Relaxed structures from a DFT study of interstitial H near the interface of Al2SiO5 on GaN(0001)

They can include metastable forms and reference structures, such as a clean host or a free molecule. Learned potentials proposed many of the starting structures, and made any amorphous part.

A periodic cell (Al30Ga75H5N75O76Si15, charge -2, net moment 1 μB), relaxed in r2SCAN:
276
Lattice="11.4785 0 0 -0.4415 11.47 0 0.5053 -0.5656 23.5528" pbc="T T T"
N 3.589 0.932 0.016
N 0.468 1.674 0.044
N 10.29 7.859 0.05
N 7.243 8.617 0.016
N 1 10.143 0.031
N 2.698 3.972 0.08
N 8.082 5.563 0.057
N 9.386 10.884 0.057
Ga 8.46 0.741 0.479
Ga 5.387 1.502 0.489
Ga 7.577 3.742 0.534
Ga 3.645 7.543 0.53
Ga 5.855 9.844 0.548
Ga 10.688 3.012 0.638
Ga 4.513 4.523 0.574
Ga 1.424 5.307 0.63
Ga 9.879 6.018 0.602
Ga 6.702 6.839 0.609
Ga 2.826 10.561 0.583
Ga 2.244 2.198 0.679
Ga 0.591 8.341 0.652
Ga 8.937 9.094 0.705
Ga -0.328 11.39 0.705
N 8.469 0.697 2.462
N 5.393 1.453 2.467
N 7.595 3.749 2.501
N 4.509 4.505 2.542
N 3.616 7.568 2.523
N 5.846 9.887 2.515
N 2.758 10.623 2.544
N 2.29 2.197 2.603
N 10.688 2.987 2.582
N 1.427 5.301 2.576
N 9.824 6.047 2.557
N 6.721 6.818 2.566
N 0.562 8.339 2.581
N 8.945 9.108 2.622
N -0.346 11.385 2.622
Ga 6.714 0.194 3.158
Ga 3.643 0.93 3.192
Ga 0.526 1.707 3.244
Ga 8.906 2.474 3.165
Ga 5.831 3.234 3.157
Ga 2.75 4.001 3.191
Ga 11.14 4.774 3.208
Ga 8.043 5.533 3.172
Ga 4.945 6.295 3.167
Ga 1.885 7.069 3.228
Ga 10.272 7.824 3.223
Ga 7.153 8.602 3.196
Ga 4.08 9.346 3.174
Ga 1.004 10.123 3.23
Ga 9.347 10.907 3.214
N 6.713 0.185 5.122
N 8.916 2.467 5.12
N 5.824 3.234 5.117
N 2.738 3.991 5.147
N 8.04 5.529 5.13
N 4.938 6.293 5.126
N 7.149 8.598 5.147
N 4.065 9.352 5.139
N 3.624 0.934 5.151
N 0.534 1.698 5.188
N 11.138 4.763 5.151
N 1.865 7.065 5.17
N 10.264 7.834 5.168
N 0.984 10.126 5.176
N 9.359 10.897 5.159
Ga 11.568 -0.087 5.827
Ga 8.474 0.694 5.789
Ga 5.385 1.457 5.776
Ga 2.305 2.214 5.815
Ga 10.679 2.979 5.781
Ga 7.589 3.739 5.76
Ga 4.501 4.513 5.775
Ga 1.427 5.275 5.79
Ga 9.81 6.041 5.768
Ga 6.699 6.805 5.761
Ga 3.635 7.57 5.801
Ga 0.554 8.345 5.822
Ga 8.917 9.106 5.784
Ga 5.821 9.871 5.787
Ga 2.75 10.623 5.822
N 8.479 0.689 7.74
N 5.368 1.462 7.726
N 10.681 2.974 7.727
N 7.583 3.733 7.714
N 4.483 4.514 7.731
N 1.425 5.277 7.733
N 9.818 6.042 7.708
N 6.684 6.802 7.711
N 3.624 7.561 7.75
N 8.914 9.102 7.733
N 5.808 9.87 7.744
N 11.555 -0.097 7.792
N 2.293 2.209 7.786
N 0.563 8.359 7.772
N 2.736 10.617 7.788
Ga 11.144 4.756 8.345
Ga 8.033 5.537 8.292
Ga 10.263 7.836 8.339
Ga 6.7 0.197 8.352
Ga 3.626 0.924 8.418
Ga 0.509 1.697 8.397
Ga 8.922 2.476 8.373
Ga 5.802 3.248 8.362
Ga 2.729 4.012 8.414
Ga 4.927 6.283 8.409
Ga 1.868 7.05 8.411
Ga 7.142 8.583 8.354
Ga 4.052 9.324 8.436
Ga 9.335 10.871 8.423
Ga 0.978 10.136 8.478
N 8.049 5.551 10.213
N 6.69 0.22 10.282
N 8.928 2.49 10.335
N 5.786 3.263 10.311
N 11.151 4.747 10.278
N 1.859 7.034 10.346
N 10.291 7.836 10.264
N 7.132 8.569 10.292
N 3.624 0.913 10.392
N 0.484 1.689 10.358
N 2.705 4.014 10.387
N 4.916 6.259 10.373
N 4.049 9.284 10.393
N 9.291 10.862 10.402
N 0.966 10.167 10.496
Ga 7.575 3.797 10.83
Ga 9.83 6.055 10.787
Ga 2.266 2.204 10.895
Ga 6.701 6.782 10.88
Ga 5.826 9.871 10.898
Ga 8.423 0.716 10.967
Ga 5.386 1.466 10.952
Ga 10.684 3.016 10.986
Ga 1.371 5.289 11.049
Ga 0.554 8.319 10.959
Ga 8.899 9.018 10.997
Ga 11.47 -0.066 11.052
Ga 4.469 4.505 11.054
Ga 3.597 7.505 11.137
Ga 2.799 10.587 11.124
H 9.031 8.68 12.48
O 9.807 5.799 12.597
O 6.024 10.273 12.62
O 7.528 3.852 12.681
O 6.86 6.444 12.673
O 8.323 1.074 12.846
O 5.451 1.815 12.821
O 2.221 2.081 12.757
O 0.905 8.179 12.769
O 11.067 0.36 12.905
O 11.088 3.149 12.856
O 4.139 4.148 12.932
O 1.061 5.414 12.936
O 3.482 7.017 12.903
O 3.321 10.442 12.888
Al 7.11 2.28 13.42
Al 8.25 5.445 13.407
Al 0.586 1.788 13.503
Al 3.85 2.245 13.615
Al 10.933 4.802 13.648
Al 2.067 6.599 13.828
Al 9.495 0.16 13.884
O 8.151 10.056 14.039
Si 6.469 10.047 14.112
Si 0.546 8.816 14.212
Al 6.387 7.008 14.306
O 1.329 10.213 14.428
Si 2.864 10.799 14.378
O 9.252 4.422 14.486
Si 4.261 4.765 14.459
O 10.49 8.903 14.526
O 8.163 6.952 14.646
O 3.443 0.897 14.653
O 5.991 8.616 14.675
O 5.559 5.583 14.84
Al 8.844 8.589 14.891
O 6.48 -0.283 15.143
O 7.142 2.509 15.093
O 2.945 5.509 15.127
O 1.164 7.564 15.12
O 0.749 1.687 15.178
O 4.087 3.254 15.158
O 11.225 5.279 15.412
O 9.673 0.737 15.462
O 3.556 10.278 15.838
Si 9.525 4.81 16.069
H 8.136 4.729 16.515
Al 11.543 6.732 16.497
O 8.605 9.169 16.464
Al 5.613 -0.38 16.637
Al 1.04 0.807 16.571
Si 6.609 2.453 16.567
O 5.274 1.492 16.797
Al 3.567 2.42 16.761
O 10.088 3.337 16.778
Al 9.486 1.556 16.915
O 1.781 3.492 16.87
O 0.778 10.564 16.863
Al 2.751 5.048 16.974
O 9.773 6.247 16.984
O 6.373 3.87 17.218
O 2.664 0.981 17.313
Al 2.662 10.654 17.389
O 7.76 1.666 17.506
O 1.48 6.188 17.464
O 11.217 8.164 17.489
Al 11.695 3.287 17.562
O 3.907 6.624 17.69
O 6.715 6.793 17.737
O 11.283 1.405 17.838
O 6.52 10.128 17.75
O 3.892 3.864 17.855
Si 8.14 9.698 17.866
Si 0.426 9.455 18.012
Al 8.456 6.747 18.2
O 2.065 9.095 18.233
O 4.213 10.825 18.212
O 9.325 -0.308 18.286
Al 2.426 7.347 18.45
Si 5.329 6.904 18.523
Al 5.459 4.06 18.653
O 8.408 8.443 18.875
O 11.315 4.112 19.05
Al 10.726 0.195 19.21
Al 5.438 10.072 19.209
O 11.288 10.282 19.219
O 8.832 5.314 19.259
O 4.964 8.309 19.287
Al 7.549 1.733 19.362
O 9.171 2.547 19.429
O 6.203 2.814 19.65
Si 9.786 4.096 19.607
O 5.367 5.592 19.565
O 7.07 0.098 19.952
O 2.083 6.983 20.058
O 10.692 0.92 20.885
O 5.355 10.03 21.074
O 10.166 3.82 21.239
O 1.775 -0.354 21.309
O 7.683 1.981 21.333
O 1.423 2.58 21.301
O 2.335 4.737 21.305
O 9.401 7.313 21.288
O 6.363 7.498 21.333
O 8.043 9.878 21.331
O 4.613 2.637 21.405
O 0.243 8.662 21.437
O 2.94 9.055 21.358
Al 9.453 2.159 21.509
Si 6.255 2.938 21.504
O 6.712 4.483 21.494
Al 5.679 5.878 21.5
O 0.289 6.032 21.458
Si 2.431 6.366 21.494
O 4.062 6.686 21.509
Al 4.619 8.44 21.509
Si 6.755 10.822 21.463
Al 0.474 4.244 21.581
Al 0.833 0.999 21.738
Al 7.94 8.154 21.655
Al 3.052 3.214 21.789
Si 10.885 7.327 21.846
Si 1.532 9.604 21.809
H 4.041 0.363 22.548
H 8.547 5.013 22.589
H 9.896 10.243 22.59
N 7.179 -0.327 23.237
N 9.476 1.95 23.409
N 6.318 2.697 23.404
N 2.318 6.532 23.363
N 11.698 4.181 23.508
N 5.481 5.722 23.519
N 4.637 8.744 23.48

A periodic cell (Al30Ga75H5N75O76Si15, charge +1), relaxed in r2SCAN:
276
Lattice="11.4785 0 0 -0.4415 11.47 0 0.5053 -0.5656 23.5528" pbc="T T T"
N 3.629 0.879 0.028
N 9.001 2.413 0.03
N 10.315 7.781 0.028
N 1.024 10.073 0.022
N 0.527 1.604 0.059
N 2.76 3.912 0.057
N 8.121 5.496 0.051
N 7.286 8.575 0.057
N 9.42 10.823 0.098
Ga 5.418 1.462 0.502
Ga 3.696 7.494 0.543
Ga 8.481 0.634 0.58
Ga 7.618 3.693 0.584
Ga 4.559 4.478 0.557
Ga 1.47 5.233 0.615
Ga 9.926 5.95 0.598
Ga 6.759 6.795 0.625
Ga 0.614 8.272 0.629
Ga 5.878 9.79 0.577
Ga 2.843 10.511 0.59
Ga 2.292 2.149 0.688
Ga 10.758 2.937 0.694
Ga 8.993 9.027 0.725
Ga -0.289 11.326 0.723
N 8.493 0.645 2.532
N 5.424 1.429 2.478
N 7.623 3.717 2.533
N 4.544 4.476 2.528
N 3.649 7.529 2.522
N 5.87 9.855 2.536
N 2.322 2.168 2.612
N 10.728 2.945 2.624
N 1.46 5.264 2.566
N 9.856 6.005 2.559
N 6.755 6.783 2.575
N 0.59 8.297 2.568
N 8.982 9.067 2.642
N 2.781 10.591 2.551
N -0.315 11.348 2.64
Ga 6.729 0.161 3.191
Ga 3.669 0.9 3.197
Ga 8.938 2.44 3.189
Ga 5.856 3.21 3.174
Ga 2.783 3.973 3.19
Ga 11.175 4.742 3.219
Ga 8.079 5.505 3.19
Ga 4.978 6.261 3.172
Ga 1.911 7.033 3.222
Ga 10.306 7.783 3.231
Ga 7.186 8.571 3.205
Ga 4.102 9.315 3.179
Ga 1.029 10.081 3.236
Ga 9.385 10.862 3.245
Ga 0.565 1.667 3.268
N 6.728 0.178 5.146
N 8.936 2.459 5.142
N 5.844 3.228 5.127
N 2.757 3.984 5.148
N 8.063 5.521 5.144
N 4.959 6.285 5.128
N 4.082 9.344 5.142
N 3.643 0.925 5.155
N 0.554 1.686 5.21
N 11.157 4.755 5.163
N 1.882 7.056 5.168
N 10.285 7.822 5.179
N 7.171 8.591 5.156
N 1.001 10.111 5.186
N 9.381 10.885 5.185
Ga 11.587 -0.098 5.843
Ga 8.495 0.686 5.802
Ga 5.399 1.454 5.784
Ga 2.325 2.207 5.818
Ga 10.699 2.974 5.793
Ga 7.609 3.734 5.77
Ga 4.519 4.508 5.775
Ga 1.445 5.269 5.792
Ga 9.832 6.034 5.784
Ga 6.72 6.798 5.764
Ga 3.651 7.563 5.795
Ga 0.57 8.335 5.831
Ga 8.939 9.095 5.797
Ga 5.838 9.862 5.792
Ga 2.766 10.616 5.82
N 5.375 1.481 7.729
N 10.689 2.995 7.744
N 7.596 3.749 7.723
N 4.493 4.527 7.728
N 1.429 5.294 7.738
N 9.827 6.06 7.729
N 6.699 6.816 7.713
N 3.633 7.58 7.744
N 5.821 9.886 7.747
N 11.561 -0.08 7.811
N 8.494 0.706 7.754
N 2.301 2.222 7.79
N 0.567 8.374 7.788
N 8.926 9.117 7.751
N 2.744 10.635 7.787
Ga 6.71 0.219 8.344
Ga 8.042 5.552 8.305
Ga 3.636 0.943 8.415
Ga 0.514 1.718 8.399
Ga 8.929 2.495 8.385
Ga 5.816 3.267 8.36
Ga 2.737 4.03 8.397
Ga 11.149 4.779 8.359
Ga 4.939 6.301 8.387
Ga 1.879 7.068 8.403
Ga 10.267 7.853 8.363
Ga 7.152 8.598 8.354
Ga 4.061 9.346 8.421
Ga 9.339 10.889 8.439
Ga 0.988 10.159 8.477
N 8.046 5.586 10.232
N 6.689 0.268 10.269
N 5.794 3.303 10.308
N 11.142 4.797 10.308
N 4.92 6.299 10.344
N 1.864 7.079 10.345
N 10.28 7.877 10.307
N 7.133 8.605 10.295
N 3.624 0.954 10.391
N 0.475 1.738 10.367
N 8.924 2.532 10.353
N 2.7 4.052 10.368
N 4.051 9.335 10.38
N 9.281 10.901 10.435
N 0.966 10.215 10.502
Ga 9.811 6.092 10.818
Ga 5.39 1.51 10.945
Ga 2.265 2.244 10.874
Ga 7.572 3.836 10.859
Ga 6.694 6.82 10.876
Ga 0.56 8.367 10.94
Ga 5.828 9.917 10.871
Ga 8.402 0.765 10.985
Ga 10.674 3.06 10.992
Ga 4.471 4.55 11.011
Ga 1.38 5.332 11.023
Ga 8.882 9.061 11.016
Ga 11.466 -0.015 11.052
Ga 3.621 7.556 11.09
Ga 2.806 10.633 11.123
H 8.964 8.717 12.528
O 6.079 10.367 12.574
O 2.2 2.147 12.739
O 7.521 3.923 12.718
O 9.744 5.842 12.657
O 6.822 6.525 12.68
O 5.433 1.894 12.809
O 0.92 8.271 12.77
O 11.044 0.461 12.906
O 8.281 1.186 12.867
O 11.054 3.252 12.9
O 4.109 4.248 12.869
O 1.049 5.538 12.939
O 3.538 7.125 12.872
O 3.325 10.499 12.898
Al 0.578 1.877 13.503
Al 7.057 2.369 13.481
Al 8.167 5.511 13.457
Al 3.832 2.324 13.567
Al 10.944 4.92 13.596
Al 2.099 6.757 13.749
Al 9.472 0.313 13.878
Si 6.417 10.18 14.094
O 8.121 10.216 14.111
Si 0.552 8.973 14.177
Al 6.298 7.117 14.288
Si 4.221 4.854 14.396
O 1.275 10.399 14.382
Si 2.858 10.899 14.37
O 5.957 8.743 14.645
O 10.502 8.954 14.568
O 3.462 0.993 14.652
O 9.1 4.538 14.668
O 8.094 7.056 14.656
Al 8.811 8.684 14.727
O 5.523 5.653 14.818
O 6.369 -0.133 15.079
O 7.031 2.709 15.15
O 4.032 3.341 15.066
O 2.918 5.633 15.076
O 1.277 7.761 15.09
O 0.768 1.815 15.181
O 11.164 5.537 15.441
O 9.687 0.877 15.454
O 3.493 10.348 15.839
Si 9.719 4.899 16.089
Al 0.308 6.962 16.384
O 8.467 8.977 16.448
Al 1.024 0.79 16.489
Al 5.525 -0.229 16.604
Al 3.528 2.468 16.649
Si 6.602 2.598 16.662
O 5.248 1.647 16.83
O 10.103 3.458 16.817
O 0.737 10.55 16.85
O 1.818 3.616 16.896
Al 2.784 5.183 16.922
Al 9.487 1.536 16.989
O 9.232 6.064 17.064
O 2.632 1.014 17.243
O 6.494 7.056 17.331
O 6.547 4.02 17.428
Al 8.19 7.422 17.45
O 11.063 8.18 17.405
Al 2.601 10.673 17.412
O 7.745 1.719 17.493
H 4.978 4.197 17.543
O 1.485 6.292 17.463
Al 0.282 3.25 17.566
O 4.007 4.007 17.559
O 6.447 10.338 17.608
O 11.344 1.427 17.763
O 3.853 6.64 17.808
Si 8.029 9.9 17.757
Si 0.299 9.471 18.008
O 9.345 -0.203 18.056
O 4.157 10.876 18.215
O 1.933 9.09 18.286
Si 5.345 6.995 18.439
Al 2.4 7.376 18.578
O 8.173 8.658 18.784
O 11.343 3.963 19.103
Al 10.648 0.338 19.223
Al 6.845 4.378 19.18
O 5.01 8.38 19.248
Al 5.423 10.134 19.19
O 11.103 10.316 19.163
O 9.435 2.042 19.275
O 8.598 4.54 19.327
Al 7.654 1.551 19.353
O 5.787 5.789 19.483
Si 9.859 3.658 19.647
O 6.402 2.714 19.673
O 7.139 -0.039 19.92
O 2.001 6.883 20.135
O 10.742 0.757 21.022
O 5.332 10.06 21.106
O 9.374 7.288 21.246
O 1.819 -0.47 21.271
O 7.809 1.846 21.341
O 1.499 2.478 21.29
O 10.214 3.474 21.259
O 6.7 4.422 21.315
O 2.363 4.666 21.322
O 4.686 2.509 21.381
O 11.568 5.835 21.413
O 4.14 6.62 21.4
O 6.374 7.557 21.402
O 0.266 8.54 21.416
O 2.958 8.931 21.357
O 8.086 9.868 21.39
Si 6.314 2.819 21.486
Al 5.763 5.905 21.511
Si 2.543 6.285 21.513
Al 4.661 8.433 21.531
Si 6.772 10.766 21.505
Al 0.502 4.125 21.585
Al 7.971 8.153 21.709
Al 0.923 0.894 21.753
Al 9.53 1.898 21.758
Al 3.126 3.132 21.756
Si 10.864 7.213 21.805
Si 1.546 9.494 21.798
H 4.088 0.313 22.559
H 8.604 4.943 22.582
H 9.914 10.208 22.63
N 7.205 -0.38 23.282
N 2.372 6.464 23.339
N 6.386 2.66 23.37
N 11.738 4.091 23.52
N 5.544 5.677 23.485
N 4.661 8.695 23.494

A periodic cell (Al30Ga75H5N75O76Si15, charge +1), relaxed in r2SCAN:
276
Lattice="11.4785 0 0 -0.4415 11.47 0 0.5053 -0.5656 23.5528" pbc="T T T"
N 3.583 0.922 0.031
N 7.233 8.601 0.047
N 0.99 10.132 0.04
N 0.465 1.662 0.069
N 2.692 3.961 0.088
N 8.07 5.549 0.077
N 10.276 7.842 0.06
N 9.377 10.869 0.081
Ga 8.455 0.718 0.508
Ga 5.38 1.492 0.497
Ga 3.632 7.532 0.543
Ga 7.567 3.733 0.561
Ga 4.502 4.515 0.585
Ga 1.413 5.294 0.634
Ga 9.87 6.003 0.615
Ga 6.691 6.822 0.63
Ga 5.844 9.829 0.569
Ga 2.811 10.554 0.596
Ga 2.241 2.191 0.696
Ga 10.685 3.002 0.661
Ga 0.579 8.328 0.657
Ga 8.933 9.077 0.726
Ga -0.335 11.375 0.723
N 8.467 0.686 2.487
N 5.394 1.444 2.478
N 7.594 3.739 2.523
N 3.613 7.559 2.536
N 5.844 9.879 2.532
N 2.289 2.19 2.619
N 10.686 2.978 2.603
N 4.507 4.496 2.554
N 1.423 5.293 2.585
N 9.822 6.037 2.573
N 6.719 6.807 2.585
N 0.558 8.33 2.59
N 8.944 9.097 2.642
N 2.753 10.616 2.557
N -0.349 11.376 2.64
Ga 6.711 0.186 3.172
Ga 3.642 0.923 3.197
Ga 8.906 2.465 3.18
Ga 5.829 3.226 3.166
Ga 2.747 3.996 3.197
Ga 11.139 4.766 3.22
Ga 8.043 5.524 3.187
Ga 4.943 6.286 3.174
Ga 1.88 7.06 3.234
Ga 10.271 7.813 3.234
Ga 7.153 8.591 3.208
Ga 4.076 9.339 3.177
Ga 1 10.112 3.238
Ga 9.347 10.895 3.229
Ga 0.525 1.698 3.255
N 6.717 0.183 5.136
N 8.92 2.463 5.139
N 5.832 3.229 5.127
N 8.046 5.524 5.147
N 4.944 6.289 5.135
N 4.069 9.351 5.143
N 3.63 0.93 5.158
N 0.534 1.694 5.202
N 2.74 3.989 5.158
N 11.14 4.759 5.168
N 1.866 7.062 5.181
N 10.266 7.827 5.183
N 7.154 8.593 5.162
N 0.985 10.12 5.188
N 9.361 10.89 5.177
Ga 11.57 -0.092 5.831
Ga 8.48 0.689 5.797
Ga 5.389 1.455 5.78
Ga 2.308 2.208 5.809
Ga 10.683 2.977 5.79
Ga 7.594 3.736 5.769
Ga 4.509 4.508 5.77
Ga 1.429 5.272 5.795
Ga 9.814 6.037 5.782
Ga 6.706 6.799 5.768
Ga 3.641 7.568 5.791
Ga 0.553 8.341 5.827
Ga 8.923 9.098 5.795
Ga 5.826 9.867 5.786
Ga 2.753 10.618 5.817
N 5.378 1.464 7.734
N 10.691 2.978 7.747
N 7.597 3.734 7.73
N 4.502 4.509 7.727
N 1.432 5.277 7.748
N 9.826 6.039 7.732
N 6.703 6.797 7.724
N 3.642 7.567 7.739
N 5.822 9.872 7.744
N 11.562 -0.097 7.801
N 8.493 0.688 7.754
N 2.3 2.203 7.782
N 0.564 8.358 7.786
N 8.929 9.094 7.753
N 2.744 10.616 7.787
Ga 6.711 0.197 8.344
Ga 8.046 5.533 8.313
Ga 3.635 0.923 8.406
Ga 0.518 1.696 8.39
Ga 8.93 2.475 8.378
Ga 5.82 3.249 8.366
Ga 2.75 4.003 8.382
Ga 11.149 4.761 8.358
Ga 4.938 6.282 8.388
Ga 1.889 7.061 8.385
Ga 10.272 7.826 8.366
Ga 7.151 8.584 8.352
Ga 4.066 9.329 8.421
Ga 9.345 10.865 8.426
Ga 0.987 10.138 8.469
N 6.703 0.23 10.276
N 5.815 3.265 10.327
N 11.165 4.758 10.322
N 8.066 5.547 10.253
N 4.929 6.261 10.35
N 1.901 7.06 10.324
N 10.306 7.814 10.313
N 7.14 8.575 10.294
N 3.63 0.919 10.384
N 0.495 1.692 10.362
N 8.94 2.493 10.352
N 2.739 4.004 10.354
N 4.066 9.304 10.379
N 9.304 10.853 10.417
N 0.976 10.172 10.494
Ga 9.827 6.042 10.847
Ga 5.391 1.465 10.931
Ga 2.279 2.208 10.877
Ga 7.594 3.794 10.871
Ga 1.442 5.305 10.937
Ga 6.702 6.791 10.864
Ga 0.586 8.323 10.943
Ga 5.839 9.884 10.889
Ga 11.483 -0.065 11.046
Ga 8.434 0.711 10.956
Ga 10.695 3.004 10.973
Ga 4.493 4.513 11.031
Ga 8.901 9.014 11.01
Ga 3.645 7.531 11.109
Ga 2.811 10.595 11.111
H 8.985 8.617 12.487
O 6.006 10.32 12.61
O 2.215 2.112 12.746
O 9.773 5.657 12.717
O 6.804 6.446 12.664
O 8.327 1.083 12.842
O 5.435 1.81 12.82
O 7.568 3.834 12.751
O 0.987 8.183 12.76
O 11.079 0.382 12.908
O 11.086 3.167 12.897
O 4.157 4.174 12.904
O 1.214 5.473 12.851
O 3.605 7.103 12.902
O 3.308 10.472 12.882
Al 7.075 2.225 13.395
Al 11.174 4.851 13.441
Al 0.606 1.786 13.518
Al 8.152 5.497 13.457
Al 3.835 2.261 13.597
Al 2.17 6.692 13.776
Al 9.51 0.19 13.879
O 8.151 10.103 14.005
Si 6.467 10.104 14.096
Si 0.56 8.834 14.18
Al 6.321 7.079 14.278
Si 4.277 4.784 14.432
O 1.33 10.224 14.438
Si 2.867 10.821 14.373
O 10.499 8.875 14.466
O 8.121 7.033 14.594
O 3.428 0.922 14.653
O 5.97 8.69 14.684
O 5.574 5.604 14.836
Al 8.836 8.636 14.833
O 8.604 4.523 14.987
O 6.502 -0.209 15.13
O 7.216 2.559 15.097
O 4.098 3.27 15.121
H 7.995 3.638 15.089
O 2.955 5.535 15.09
O 1.168 7.559 15.084
O 0.758 1.728 15.195
O 11.107 5.294 15.206
O 9.676 0.785 15.458
O 3.569 10.299 15.827
Si 9.771 4.808 16.075
Al 0.11 6.806 16.428
O 8.636 9.232 16.409
Al 5.627 -0.384 16.624
Al 1.07 0.828 16.573
Si 6.666 2.425 16.609
Al 3.603 2.423 16.724
O 5.302 1.527 16.764
O 10.109 3.41 16.821
O 1.777 3.526 16.937
O 0.776 10.586 16.874
Al 2.789 5.068 16.961
O 9.683 6.164 16.96
Al 9.479 1.257 17.056
O 6.621 3.885 17.226
O 2.692 0.996 17.303
O 1.456 6.194 17.405
O 11.161 8.178 17.409
Al 2.672 10.654 17.39
O 7.754 1.565 17.517
Al 11.714 3.243 17.673
O 4.016 3.893 17.729
O 3.884 6.61 17.679
O 6.71 6.776 17.722
O 6.539 10.135 17.734
Si 8.144 9.686 17.822
O 11.295 1.389 17.866
Si 0.408 9.442 17.983
O 9.381 -0.293 18.226
O 2.041 9.069 18.193
O 4.232 10.832 18.196
Al 8.417 6.736 18.259
Si 5.317 6.902 18.511
Al 2.413 7.333 18.451
Al 5.557 4.087 18.602
O 8.435 8.447 18.826
O 11.312 4.097 19.128
O 4.966 8.316 19.239
Al 5.448 10.068 19.209
O 11.257 10.213 19.217
Al 10.754 0.157 19.277
O 8.821 5.286 19.254
Al 7.538 1.725 19.406
O 9.167 2.523 19.383
O 5.374 5.592 19.541
O 6.187 2.804 19.62
Si 9.761 4.063 19.64
O 7.108 0.068 19.963
O 2.058 6.953 20.047
O 10.675 0.901 20.918
O 5.348 10.019 21.071
O 1.736 -0.376 21.303
O 7.674 1.992 21.328
O 1.413 2.563 21.309
O 10.121 3.787 21.267
O 2.325 4.722 21.308
O 9.38 7.29 21.29
O 6.348 7.497 21.338
O 8.043 9.842 21.342
O 4.609 2.61 21.412
O 0.227 8.639 21.448
O 2.921 9.041 21.356
Si 6.236 2.935 21.526
O 6.688 4.478 21.485
Al 5.663 5.877 21.512
O 0.269 6.012 21.464
Si 2.417 6.35 21.494
O 4.048 6.683 21.496
Al 4.599 8.441 21.545
Si 6.756 10.786 21.48
Al 9.438 2.132 21.575
Al 0.459 4.225 21.581
Al 7.926 8.127 21.704
Al 0.832 0.988 21.771
Al 3.047 3.201 21.795
Si 1.512 9.586 21.818
Si 10.865 7.306 21.855
H 4.036 0.357 22.563
H 8.535 4.997 22.609
H 9.887 10.225 22.615
N 7.176 -0.344 23.249
N 6.314 2.69 23.416
N 2.31 6.519 23.368
N 9.462 1.929 23.451
N 11.685 4.164 23.516
N 5.47 5.715 23.528
N 4.625 8.737 23.498
